First-principles data

[GGA-PBEsol] Hf0.5Zr0.5O2, tetragonal, S.G. P42/nmc, 6.25% of cation sites occupied by Ti, epitaxially strained to the (111) plane of the polar phase at -3% biaxial strain, in its own lowest-energy orientation, single Hf15Zr15Ti2O64 SQS (remark: the same calculation in r2SCAN+rVV10 missed its lab check; the tetragonal cell is distorted, and is tetragonal only on average; linear only in small fields): tr(ε^S)/3 (static, relative) = 25.8, static relative permittivity perpendicular to the film plane, strain held fixed, 4-fold axis inclined about 55° to the normal = 23.8, lowest principal static κ at fixed strain = 17.7, middle principal static relative permittivity at fixed strain = 28.4, highest principal component of the static clamped-strain permittivity = 31.2
[r²SCAN+rVV10 with PBEsol's Born charges and ε∞] TiO2 in the rutile structure with Al on 2 of the Ti sites and 1 O site left vacant in 8 formula units, lowest arrangement found, (101) film strained 50% of the way to the lattice of RuO2, space group P1, the ideal rutile cell's axes, single domain at 0 K and fixed strain (remark: this method missed its lab check; undoped rutile TiO2 comes out much too soft): isotropic average of the static dielectric tensor = 42.3, static εr perpendicular to the film surface = 59.1, εa(0) = 30.3, b-axis static dielectric constant = 29.5, static k value in the c direction = 67.1
[DFT-LDA] Sr2TiO4:Ca (Ruddlesden-Popper structure, 2 Ca in place of Sr per 4 f.u.), lowest arrangement found, stress-free, space group Cmm2, the ideal Ruddlesden-Popper cell's axes a ≤ b, single domain at 0 K and fixed strain (remark: the same calculation in r2SCAN+rVV10 missed its lab check; a very soft mode makes the permittivity uncertain along one axis; its symmetry isn't settled): isotropic average of the static dielectric tensor = 57.0, εa(0) = 64.5, b-axis static dielectric constant = 87.3, static k value in the c direction = 19.2
[r2SCAN meta-GGA] monoclinic (P21/c) HfO2, clamped to the polar phase's (111) plane at +2% biaxial strain, in its own lowest orientation (remark: not checked against measurements): tr(ε^S)/3 (static, relative) = 18.7, ε⊥ at constant strain (long axis ≈55°, twofold axis ≈55° to the film normal, normal within the obtuse monoclinic angle) = 19.6, ε∞ (mean) = 4.69, lowest principal static κ at fixed strain = 15.3, middle principal static relative permittivity at fixed strain = 20.0, highest principal component of the static clamped-strain permittivity = 20.8